We ran harmonic transition-state theory on r²SCAN+rVV10//rev-vdW-DF2 on CCHCHC(a) → CHCHC(a) + C(a) on the Si-terminated (111) face of the C54 polymorph of TiSi2 (remark: the same calculation in rev-vdW-DF2 missed its lab check on barriers; the surface itself rearranges; a much lower path may exist) and found that its log10 of the forward rate constant in s⁻¹ at 200 °C is 0.7, its log10 of the forward rate constant in s⁻¹ at 300 °C is 2.9, its log10 of the forward rate constant in s⁻¹ at 400 °C is 4.5 and its log10 of the reverse rate coefficient in s⁻¹ per surface site at 300 °C, for unit coverages of the reacting species is 1.7.

When Heusler LiNi2Sn (r2SCAN-relaxed structure) is calculated with r²SCAN + SOC (remark: the lattice has imaginary phonons at 295 K in one or more functionals), the Fermi velocity averaged over the Fermi surface is 6.20 ×10⁵ m/s.

We ran r2SCAN on Ti at the coincidence interface of Ru(0001) with bcc Ta(110) (one solute atom per 0.76 nm², matched at 6:5 surface cells, rotated by 19.5°, Ta strained by 0.2% and -1.8%) (remark: not checked against measurements; an idealized interface, with no sites tried inside the Ta) and found that its solute binding energy at the most stable site relative to a substitutional site in bulk Ru, negative if bound is -0.23 eV.

When Zn_Cu substitution at the (101)[010] STGB in θ-CuAl2 (number of solute atoms per unit GB area = 1.08 nm⁻²) is calculated with PBEsol (remark: not checked against measurements; a lower structure of the clean boundary exists; the solute's site lies off the boundary plane), the E_seg at the most stable site vs. the same site type in bulk CuAl2 (negative if bound) is -0.01 eV.

When a free-standing 0.49 nm diameter [110] nanowire of RhAl [Pm-3m, #221] (6-atom Al3Rh3 repeat unit) is calculated with PBEsol on rescaled r²SCAN geometries (remark: not checked against measurements), the energy ΔE above the bulk crystalline phase (T = 0 K) is 1.824 eV atom⁻¹ and the excess energy normalized by the nominal surface area at 0 K is 2.72 J/m2.

We ran HSE06-D3(BJ)//r²SCAN+rVV10 on the reaction H* + H* → H2(g) (recombinative desorption) at neighbouring atoms of two dimers in one row (Si-H and Si-H) on H-covered Si(001) with 2×1 reconstruction, in which the first atom is dimerized with one As atom (no hydrogen adsorbed on arsenic, 2.36 nm^2 supercell) (remark: not checked against measurements) and found that its ΔE to the non-interacting products (reaction energy) is 2.35 eV, its reaction energy to the adsorbed products, before desorption is 2.27 eV and its desorption energy E_des (gaseous product) is 0.08 eV.

We ran ωB97M-V//ωB97X-D3(BJ) on gaseous Ru(NMe2) (name: (dimethylamido)ruthenium) (remark: spin-contaminated) and found that its anion relaxation energy (E_relaxed − E_neutral geometry) is -0.03 eV.

When a pair of neutral Fe and Br atoms in vacuum (screened-to-unscreened ratio of the internuclear potential, for the lowest state found) is calculated with scalar-relativistic r²SCAN (remark: not checked against measurements), the Coulomb screening function at an internuclear distance of 2 Å is -0.000455.

We ran r²SCAN+rVV10 on r²SCAN geometries on an extra Zn atom in organosilicate glass (SiCOH) with one methyl group to three Si (charge +2, Fermi level at mid-gap, mean over cells' lowest sites) (remark: not checked against measurements; the glass is a bond-switching model) and found that its incorporation energy with respect to bulk Zn is 3.29 eV and its solution energy referenced to the isolated Zn atom is 1.61 eV.

We ran PBE0-D3(BJ) on the gas-phase reaction BCl3(py) → BCl3 + pyridine (py: pyridine) and found that its interatomic distance from boron to the nitrogen atom of the leaving ligand in the reactant is 1.615 Å, its Wiberg-Mayer bond order to the leaving group (total) is 0.72, its relaxed force constant of the bond that breaks is 212 N/m, its q_Bader(leaving ligand) in the reactant is 0.08 e and its non-ZPE-corrected dissociation energy to fragments in their unrelaxed geometries is 248 kJ/mol.

We ran DLPNO-CCSD(T)/CBS//B3LYP-D4 plus ωB97M-V/SMD solvation on the aqueous cleavage of the Si-H bond of Si(BH3⁻)(SiH3)(OH)-H (a cluster model of silicon with boron) by HF2⁻ (direct reaction in 1 M etchant without forming an adduct, 3 extra explicit solvent waters) (remark: this method missed its lab check; continuum solvation is poor at so high a charge) and found that its Gibbs energy of activation at 25 °C taken as the largest increase from the reactants or any preceding minimum is 108.2 kJ/mol and its common logarithm of the transition-state theory (TST) rate per bond per second in 1 molar etchant at 25 °C is -6.2.

We ran ωB97M-V//ωB97X-D3(BJ) on the gas-phase reaction MoF6 + CH3OH → Mo(CH3O)F5 + HF (remark: this method missed its lab check on activation energies) and found that its activation enthalpy at 298 K relative to the separated reactants on the singlet surface is 39.3 kJ/mol.

We ran r2SCAN on an O atom (neighbours In at 2.04 Å (which has 5 O), In at 2.08 Å (5 O), In at 2.11 Å (5 O); 2.85 Å from the defect) at an O vacancy holding one H (charge -1; as H on metal; the missing O was bonded to 2 In and 1 Zn; nearest metals In at 1.6 Å, In at 2.1 Å, In at 2.2 Å, Zn at 2.6 Å and Zn at 3.1 Å) in amorphous phase of In-Ga-Zn-O with 3:1:1 cation stoichiometry (remark: such values missed their lab check; a learned potential made the glass; it may ionize in a larger cell; metals trap two of the electrons, and in HSE06 such forms are almost never as stable as charge +1) and found that its NQCC C_Q for ¹⁷O is 4.94 MHz and its asymmetry parameter η of the electric field gradient tensor is 0.57.

When an O atom (bonded to 1 Ga and 3 Zn; 3.39 Å from the defect) at interstitial H (charge -1; as H on metal; nearest metals Zn at 1.7 Å, In at 1.9 Å, Zn at 2.7 Å, In at 2.9 Å and Ga at 3.3 Å) in non-crystalline InGaZnO4 is calculated with HSE06 on r²SCAN geometries (remark: such values missed their lab check; a learned potential made the glass; usually not the lowest form at this charge; includes a lasting rearrangement of the glass), the NQCC C_Q for ¹⁷O is -2.72 MHz.

We ran a mean-field microkinetic model on optB88-vdW//rev-vdW-DF2 (worse than guessing on published processes) on thermal ALD of NiAl on Al/Ni-terminated NiAl(110) from Ni(CH2CHCH2)Cp, then Al(CH3)2Cl, then H2 (doses: 10 Pa for 2 s then 100 Pa for 10 s then 100 Pa for 10 s, with 5 s purges) (remark: this model missed its lab check; the model has no sink for the precursor's carbon, so any that stays limits growth; no growth of NiAl, with solid C favoured; that may be false, as this functional puts deposition too far uphill; not yet steady) and found that its net Al loading per cycle at T = 200 °C is 0.14 atoms/nm² and its net Ni loading per cycle at T = 200 °C is 0.086 atoms/nm².

When the reaction O-H* + O-GaMe2* → (O)2GaMe* + CH4 (later ligand exchange; following O-H* + GaMe3 → O-GaMe2* + CH4; the grafted Ga is bonded to one O and one OH of the surface) on hexagonal wurtzite ZnO(0001) surface hydroxylated with 5.6 bridge-bonded OH per nm² (A = 1.08 nm² per surface cell) is calculated with ωB97M-V//r²SCAN+rVV10 (remark: r2SCAN+rVV10 missed its lab check on barriers; may be largely strain; the polar slab has an unscreened field), the ΔE‡ (from an intermediate) is 1.29 eV and the Ea,rev (from an intermediate) is 1.01 eV.

We ran r²SCAN+rVV10 on the wurtzite polymorph of GaN ((0001) film, -2% biaxial strain, single-domain) (remark: not checked against measurements) and found that its d33,f (clamped film, out-of-plane) is 1.31 pm/V.

When H3PO4-promoted aqueous Ge-Ge hydrolysis in germanium modeled as the GeH2(GeH3)-GeH3 cluster (direct reaction in 1 M etchant without forming an adduct, 3 extra explicit solvent waters) is calculated with ωB97M-V/C-PCM//B3LYP-D4 (remark: this method missed its lab check; ωB97M-V's barriers for Ge and SiGe are far above those from measured etch rates), the Gibbs energy of activation at 25 °C taken as the largest increase from the reactants or any preceding minimum is 190.7 kJ/mol and the common logarithm of the transition-state theory (TST) rate per bond per second in 1 molar etchant at 25 °C is -20.6.

When a superlattice of alternating rutile TiO2 and SiO2 layers in the (001) orientation (1 and 1 cation planes in turn, stress-free, space group Cmmm) is calculated with HSE06 on r²SCAN+rVV10 geometries (remark: not checked against measurements), the computed electronic band gap is 2.7 eV.

We ran RPBE//rev-vdW-DF2 on bond scission in Ta(HBr)NBr* to give TaNBr* and HBr* on the N-terminated ε-TaN(10-11) slab (remark: this method puts whole depositions too far uphill) and found that its reaction energy at infinite separation of the adsorbed species is -0.32 eV.

We ran PBE0-D3(BJ)/SMD//B3LYP-D4 on the aqueous cleavage of the In-O bond of In(OH)2(H2O)-OSn(OH)3 (a cluster model of an oxide of In, Ga, Zn or Sn, such as IGZO or ITO) by H2O2 (keeping its O-O bond) (3 further explicit waters, etchant at 1 mol/L, a path on which the metal first binds the new group) (remark: this method missed its lab check; the metal has fewer neighbors than in many solids, so may react far more easily than its film; the metal may hold too few waters; ωB97M-V's barriers on metals are below measured ones; forms with a further bridge, which can be much lower, were left out) and found that its Gibbs energy of activation at 25 °C taken as the largest increase from the reactants or any preceding minimum is 34.8 kJ/mol and its common logarithm of the transition-state theory (TST) rate per bond per second in 1 molar etchant at 25 °C is 6.7.

When a pair of neutral Ge and Pd atoms in vacuum (lowest electronic state found, relative to the separated-atom limit) is calculated with scalar-relativistic Hartree-Fock (remark: not checked against measurements), the energy relative to the separated atoms at R = 0.7 Å is 675.4 eV, the energy relative to the separated atoms at R = 0.8 Å is 415.0 eV, the energy relative to the separated atoms at R = 0.9 Å is 261.7 eV, the energy relative to the separated atoms at R = 1 Å is 166.2 eV, the energy relative to the separated atoms at R = 1.1 Å is 104.0 eV and the energy relative to the separated atoms at R = 1.2 Å is 64.18 eV.

We ran r2SCAN on a Ga atom (bonded to 4 O; 3.45 Å from the defect) at an O vacancy (charge 0; the missing O was bonded to 3 In and 1 Ga; nearest metals Ga at 1.8 Å, In at 1.8 Å, In at 2.2 Å, In at 2.5 Å and Ga at 3.3 Å) in amorphous In-Ga mixed oxide with a molar In-to-Ga ratio of 1:1 (remark: not checked against measurements; a learned potential made the glass; with the core hole its sign may differ) and found that its Ga 1s binding energy shift in the initial-state approximation, relative to the Ga mean in the pristine film is 0.20 eV and its change in the atom's initial-state Ga 1s binding energy on introducing the defect is -0.01 eV.

We ran DD-PBE0 on O-site Cl in amorphous In-Zn mixed oxide ([In]:[Zn] = 1:3) (at the oxygen position bound to zinc at 1.95, 1.98 and 2.01 Å and to indium at 2.22 Å before defect formation) (remark: a learned potential made the glass; not checked against measurements; one site in one model) and found that its charge-state transition level (−/+) under the CBM is -1.21 eV.